DFT results

Within constrained RPA (on r2SCAN's bands without spin), RbRu₂O₅F in I4₁md (bands: r2scan) is found to have a repulsion U in the frontier d bands by constrained RPA of 2.4 eV, a Hund's coupling J in the frontier d bands by constrained RPA of 0.22 eV, a ratio U/W of the frontier d bands by constrained RPA of 0.82 and a ratio of the cost of moving an electron between two ions to its orbitals' spread by hopping of 0.96.
Within PBE, Sc₂TiPt₅ in P4/mmm is found to have a net magnetic moment of 0.0 μB/atom.